When interstitial H near the a-Y$_{2}$O$_{3}$/a-SiO$_{2}$ interface (z = 1.3 Å into a-SiO$_{2}$ (z = 0 at interface 1), nearest bonded atoms 1 O at q = +1 and 1 Si at q = -1, ε$_{F}$ = ε$_{VBM}$ of a-Y$_{2}$O$_{3}$, μ set by molecular H$_{2}$) is calculated with DFT-r2SCAN (remark: one site in one model; not checked against measurements), the defect formation energy in charge state +1 is -2.28 eV and the defect formation energy in charge state 0 is 2.37 eV.
When the N$_{2}$ interstitial in amorphous Ga-Zn oxide with a cation ratio of Ga:Zn = 1:1 (site-averaged next to voids, Fermi level at E$_{c}$, reference state: gaseous N$_{2}$) is calculated with HISS (remark: a learned potential made the glass; not checked against measurements; without dispersion), the formation energy in charge state 0 is 1.08 eV.
When tungsten on the hafnium site near the a-HfO$_{2}$/1L-WSe$_{2}$ interface (2.7 Å into the amorphous HfO2 from interface 1, at a site bonded to 7 O, Fermi level at the VBM of monolayer WSe2, against bcc W and hcp Hf) is calculated with r²SCAN+rVV10 (remark: one site in one model; not checked against measurements), the defect formation energy in charge state +2 is 4.89 eV, the defect formation energy in charge state +1 is 5.38 eV and the defect formation energy in charge state 0 is 6.58 eV.
When CH$_{3}$CHOH adsorbed on Ru(0001) with a precoverage of 2.0 CH$_{2}$CHCHCH$_{2}$ nm⁻² (supercell area of 1.02 nm²) is calculated with rev-vdW-DF2 (remark: this method missed its lab check on clean surfaces), the reaction energy to form it from the gases CH$_{4}$, H$_{2}$O and H$_{2}$ is 1.40 eV and the ΔE$_{ads}$ relative to the clean surface (positive = weaker adsorption) is 0.17 eV.
When SiH$_{3}$SiH$_{2}$(ads) on Si-terminated t-MoSi$_{2}$(112) (O precoverage = 7.3 nm⁻²) (supercell area of 1.24 nm²) is calculated with RPBE//rev-vdW-DF2 (remark: the same calculation in rev-vdW-DF2 missed its lab check on clean surfaces; the surface itself rearranges; the layer rearranges into a lower form than its reference; may include a further rebuilding of the surface), the formation energy ΔE$_{f}$ with respect to gaseous SiH$_{4}$ and H$_{2}$ is -0.26 eV and the ΔE$_{ads}$ relative to the clean surface (positive = weaker adsorption) is 0.11 eV.
When SiH$_{2}$I adsorbed on the CO-precovered Si-terminated Mo$_{3}$Si(110) surface (3.0 CO/nm²) (supercell area of 1.35 nm²) is calculated with RPBE//rev-vdW-DF2 (remark: the same calculation in rev-vdW-DF2 missed its lab check on clean surfaces; an adsorbed state may be short-lived), the reaction energy to form it from the gases SiH$_{4}$, HI and H$_{2}$ is -1.34 eV.
We ran rev-vdW-DF2 on SiH$_{3}$SiH$_{2}$ adsorbed on the N(CH$_{3}$)$_{2}$-precovered Si-terminated NbSi$_{2}$(10$\bar{1}$2) surface (3.9 N(CH$_{3}$)$_{2}$/nm²) (supercell area of 1.53 nm²) (remark: this method missed its lab check on clean surfaces; the surface itself rearranges; the layer rearranges into a higher form than its reference, and a lower one may exist; an adsorbed state may be short-lived) and found that its formation energy ΔE$_{f}$ with respect to gaseous SiH$_{4}$ and H$_{2}$ is -0.80 eV and its ΔE$_{ads}$ relative to the clean surface (positive = weaker adsorption) is 0.64 eV.
We ran HISS on an O vacancy defect near the interface of an amorphous SiO$_{2}$ film with a β-Ga$_{2}$O$_{3}$(010) substrate (0.4 Å into the amorphous SiO2 from interface 1, at a site bonded to 2 Ga + 1 Si, Fermi level at the VBM of β-Ga2O3, against O2 molecules) (remark: one site in one model; not checked against measurements) and found that its defect formation energy in charge state 0 is 4.89 eV.
When N_O point defect close to the interface of amorphous HfO$_{2}$ on amorphous SiO$_{2}$ (0.7 Å into the amorphous HfO2 from interface 1, at a site bonded to 1 Hf + 1 Si, Fermi level at the VBM of amorphous HfO2, against N2 molecules and O2 molecules) is calculated with DFT-r2SCAN (remark: one site in one model; not converged with the cell's size; not checked against measurements), the defect formation energy in charge state +2 is 4.47 eV.
We ran HISS on interstitial H near the interface of amorphous Al2O3 on ZnO(11-20) (2.7 Å into the amorphous Al2O3 from interface 1, bonded to 1 O at charge +1, bonded to 2 Al at charge -1, Fermi level at the VBM of ZnO, against H2 molecules) (remark: one site in one model; not converged with the cell's size; not checked against measurements) and found that its defect formation energy in charge state +1 is -4.25 eV and its defect formation energy in charge state 0 is 2.74 eV.
We ran DFT-HSE06 on N_O in amorphous Ga-Zn oxide (Ga:Zn = 5:1) (at an O site with original Ga–O bond lengths of 1.84, 1.86 and 2.01 Å, E$_{F}$ at the CBM, referenced to ½N$_{2}$ and ½O$_{2}$) (remark: a learned potential made the glass; not checked against measurements, and a related check on crystals missed; one site in one model; may include the glass's own relaxation) and found that its formation energy in charge state -1 is 3.37 eV.
We ran optB88-vdW//rev-vdW-DF2 on SiH$_{3}$SiH$_{2}$ adsorbed on an Ir(111) slab already carrying 2.5 Me-amd per nm² (1.61 nm² cell, Me-amd: N,N'-dimethylacetamidinate) (remark: the same calculation in rev-vdW-DF2 missed its lab check on clean surfaces; a bond is so stretched that an adsorbate may be little more than its pieces) and found that its formation energy ΔE$_{f}$ with respect to gaseous SiH$_{4}$ and H$_{2}$ is -1.91 eV.
When a single oxygen vacancy near the interface between (100)-oriented orthorhombic HfO$_{2}$ and the amorphous Al$_{2}$O$_{3}$ beneath it (5.9 Å into the orthorhombic HfO2 from interface 1, at a site bonded to 3 Hf, Fermi level at the VBM of orthorhombic HfO2, against O2 molecules) is calculated with DFT-r2SCAN (remark: one site in one model; not checked against measurements), the defect formation energy in charge state +1 is 3.38 eV, the defect formation energy in charge state 0 is 6.78 eV, the defect formation energy in charge state -1 is 11.23 eV and the defect formation energy in charge state -2 is 15.55 eV.
When Sc(MeCp) adsorbed on Sc/Si-terminated ScSi(010) (axes c < a < b) is calculated with RPBE//rev-vdW-DF2 (remark: the same calculation in rev-vdW-DF2 missed its lab check), the energy of formation from Sc(s), CH$_{4}$(g) and H$_{2}$(g) is 6.57 eV.
When CH3CHCH3 adsorbed on Al/Cu-terminated θ-CuAl2(101) is calculated with rev-vdW-DF2 (remark: this method missed its lab check), the formation energy ΔE$_{f}$ with respect to gaseous CH$_{4}$ and H$_{2}$ is 1.52 eV.
We ran DFT-r2SCAN on Cu_Ga point defect close to the interface of amorphous Al$_{2}$O$_{3}$ on amorphous InGa$_{3}$Zn$_{2}$O$_{8}$ (0.4 Å into the amorphous InGa3Zn2O8 from interface 1, at a site bonded to 4 O, Fermi level at the VBM of amorphous InGa3Zn2O8, against fcc Cu and α-Ga) (remark: one site in one model; includes a wider rearrangement of the stack; not converged with the cell's size; its depth differs with its charge; not checked against measurements) and found that its defect formation energy in charge state +3 is 3.98 eV and its defect formation energy in charge state +2 is 4.24 eV.
When an interstitial H atom near the interface of Si$_{3}$N$_{4}$ with GaN(1$\bar{1}$00) (5.8 Å into the GaN from interface 2, bonded to 1 Ga + 1 N at charge +1, bonded to 3 Ga at charge -1, Fermi level at the VBM of GaN, against H2 molecules) is calculated with DFT-HSE06 (remark: one site in one model; not checked against measurements), the defect formation energy in charge state +1 is -0.61 eV and the defect formation energy in charge state -1 is 4.97 eV.
When interstitial H near the interface of Hf0.5Zr0.5O2/SiO2 on Si(001) (2.3 Å into the amorphous Hf0.5Zr0.5O2 from interface 2, the first interface of SiO2 with Hf0.5Zr0.5O2, bonded to 1 O at charge +1, bonded to 2 Hf at charge -1, Fermi level at the VBM of Si, against H2 molecules) is calculated with DFT-HSE06 (remark: one site in one model; not checked against measurements), the defect formation energy in charge state -1 is 0.80 eV.
We ran HISS on Al_Zn point defect close to the interface of amorphous Al$_{2}$O$_{3}$ on amorphous InGaZn$_{4}$O$_{7}$ (6.9 Å into the amorphous InGaZn4O7 from interface 2, at a site bonded to 4 O, Fermi level at the VBM of amorphous InGaZn4O7, against fcc Al and hcp Zn) (remark: one site in one model; a hybrid's energy for a metal is a doubtful reference; not checked against measurements) and found that its defect formation energy in charge state +1 is -6.89 eV.
We ran HISS on Sb on Si's site near the interface of pseudomorphic Si0.75Ge0.25 on Si(001) (2.1 Å into the Si0.75Ge0.25 from interface 1, at a site bonded to 4 Si, Fermi level at the VBM of Si0.75Ge0.25, against rhombohedral Sb and Si) (remark: one site in one model; not checked against measurements) and found that its defect formation energy in charge state +1 is 0.06 eV.
We ran DFT-r2SCAN on C on Si's site near the interface of SiO2 on 4H-SiC(11-20) (6.8 Å into the 4H-SiC from interface 1, at a site bonded to 4 C, Fermi level at the VBM of 4H-SiC, against graphite and Si) (remark: one site in one model; not checked against measurements) and found that its defect formation energy in charge state 0 is 3.87 eV.
We ran DFT-r2SCAN on V_O defect in the interface region of SiO$_{2}$ on Si(111) (depth 4.5 Å from interface 1 into amorphous SiO$_{2}$, site bonded to 2 Si, E$_{F}$ at VBM(Si), relative to gas-phase O$_{2}$ molecules) (remark: one site in one model; not checked against measurements) and found that its defect formation energy in charge state +2 is 8.58 eV, its defect formation energy in charge state +1 is 7.61 eV and its defect formation energy in charge state 0 is 5.52 eV.
We ran DFT-r2SCAN on interstitial O near the a-Al$_{2}$O$_{3}$/a-In$_{3}$GaZn$_{2}$O$_{8}$ interface (2.5 Å into the amorphous In3GaZn2O8 from interface 2, bonded to 1 Ga + 2 In + 1 Zn at charge +1, bonded to 3 In + 1 Zn at charge -2, Fermi level at the VBM of amorphous In3GaZn2O8, against O2 molecules) (remark: one site in one model; not checked against measurements) and found that its defect formation energy in charge state 0 is 0.98 eV and its defect formation energy in charge state -2 is 3.03 eV.
When C$_{2}$H$_{5}$ adsorbed on Mo(110) with a precoverage of 1.8 CH$_{2}$CHCHCH$_{2}$ nm⁻² (supercell area of 1.12 nm²) is calculated with r²SCAN+rVV10//rev-vdW-DF2 (remark: the same calculation in rev-vdW-DF2 missed its lab check on clean surfaces; the layer has a lower arrangement that the search missed), the formation energy ΔE$_{f}$ with respect to gaseous CH$_{4}$ and H$_{2}$ is 0.56 eV and the ΔE$_{ads}$ relative to the clean surface (positive = weaker adsorption) is 0.18 eV.
We ran rev-vdW-DF2 on cyclo[C(C)CHCHCHCH] adsorbed on Rh(100) (remark: this method missed its lab check) and found that its formation energy ΔE$_{f}$ with respect to gaseous CH$_{4}$ and H$_{2}$ is 5.05 eV.
We ran RPBE//rev-vdW-DF2 on CH$_{3}$CH$_{2}$CH on Si/Ti-terminated Ti$_{5}$Si$_{3}$(0001) (remark: the same calculation in rev-vdW-DF2 missed its lab check; the program warned about an electronic state) and found that its formation energy ΔE$_{f}$ with respect to gaseous CH$_{4}$ and H$_{2}$ is 2.16 eV.
When interstitial O in a non-crystalline In-Ga-Zn mixed oxide (In:Ga:Zn = 2:1:2 by moles of metal) (where the defect of charge 0 is a peroxide species, first O coordinated to Zn at 2.00 Å and In at 2.14 Å, second to Zn at 1.93 Å and In at 2.27 Å, E$_{F}$ at the bottom of the conduction band, with respect to 1/2 O$_{2}$) is calculated with HSE06 (relaxed in HSE06) (remark: a learned potential made the glass; not checked against measurements, and a related check on crystals missed; one site in one model; includes a lasting rearrangement of the glass), the formation energy in charge state -2 is -0.11 eV.
We ran RPBE//rev-vdW-DF2 on NiH(tmeda)Cl adsorbed on Al-terminated NiAl(100) (tmeda: tetramethylethylenediamine) (remark: the same calculation in rev-vdW-DF2 missed its lab check) and found that its E$_{form}$ (ref. Ni(s), CH$_{4}$(g), NH$_{3}$(g), HCl(g), H$_{2}$(g)) is 4.32 eV.
When H adatom on H-precovered (10.8 per nm²), Si-terminated CoSi$_{2}$(111) (supercell area of 1.12 nm²) is calculated with optB88-vdW//rev-vdW-DF2 (remark: the same calculation in rev-vdW-DF2 missed its lab check on clean surfaces), the ΔE$_{f}$ (vs. H$_{2}$(g)) is -0.32 eV and the ΔE$_{ads}$ relative to the clean surface (positive = weaker adsorption) is -0.01 eV.
When adsorbed SiH$_{3}$ on Si-terminated NiSi$_{2}$(111) carrying 9.5 pre-adsorbed Cl per nm² (supercell area of 1.15 nm²) is calculated with rev-vdW-DF2 (remark: this method missed its lab check on clean surfaces; the surface itself rearranges; the layer rearranges into a higher form than its reference, and a lower one may exist), the formation energy ΔE$_{f}$ with respect to gaseous SiH$_{4}$ and H$_{2}$ is 0.41 eV and the ΔE$_{ads}$ relative to the clean surface (positive = weaker adsorption) is 1.06 eV.
When SiH2Cl adsorbed on Si-terminated MnP-type RhSi(011) (axes b < a < c) precovered with 4.4 CH2CHCH2 per nm² (supercell area of 1.58 nm²) is calculated with optB88-vdW//rev-vdW-DF2 (remark: the same calculation in rev-vdW-DF2 missed its lab check on clean surfaces; the layer rearranges into a higher form than its reference, and a lower one may exist), the reaction energy to form it from the gases SiH$_{4}$, HCl and H$_{2}$ is -1.38 eV.
When CH3N adsorbed on Al/Cu-terminated η2-CuAl(001) (axes b < c < a) is calculated with rev-vdW-DF2 (remark: this method missed its lab check), the reaction energy to form it from the gases CH$_{4}$, NH$_{3}$ and H$_{2}$ is 0.57 eV.